First-principles data

Within RPBE, α-WB (I41/amd) (remark: not checked against measurements) is found to have a Fermi surface area (both spin channels included) of 28.7 Å⁻², an average Fermi velocity of 6.85 ×10⁵ m/s and a DOS at EF of 0.307 states/(eV atom).